DFT results

We ran r²SCAN on Hf2IrAl3 in P63/mmc and found that its total magnetic moment per atom is 0.20 μ_B/atom. When CeLi3Se6Th2 in C2/m, #12 is calculated with r²SCAN, the total magnetic moment per atom is 0.00 μ_B/atom. When Na2O6PuY in R3, #146 is calculated with r²SCAN, the total magnetic moment per atom is 0.00 μ_B/atom. We ran r²SCAN on Ag3Cl2F6Pt in C2/m, #12 and found that its total magnetic moment per atom is 0.04 μ_B/atom.